Computed values

α-cristobalite SiO2 (101) with silanol number α_OH = 4.9 nm⁻² (single silanols), Br atom (in BrHOSb; bonded to Sb) of the adsorbed product of the step O-SbBr2* + H2O → O-SbBr(OH)* + HBr (earlier: SbBr3 binds at O-H and loses Br as HBr), coverage 0.61 per nm² | HSE06 ΔSCF on r2SCAN+rVV10 geometries (remark: not checked against measurements; the product may have lower forms; less sure, as electrons probably drifted into a level that the hole pulls down) | Br 3d5/2 XPS chemical shift referenced to the Br atom bonded to Sb in the free SbBr3 molecule: -0.13 eV
hydroxylated α-Al2O3(0001), with 15.3 bridging OH per nm², Br atom (bonded to Ga; accepting 2 H bonds from O; one of 3 alike) of intact adsorbed GaBr3, coverage 0.73 per nm² | HSE06 ΔSCF on r2SCAN+rVV10 geometries (remark: not checked against measurements) | Br 3d5/2 XPS chemical shift referenced to the Br atom bonded to Ga in the free GaBr3 molecule: -2.45 eV